DFT results

crystal  functional  remark  intrinsic activation energy of the surface step, from the adsorbed reactant [eV]
reaction IrO(MeCp)* → Ir(MeCp)* + O* on Ir(111)  rev-vdW-DF2  this method missed its lab check  0.53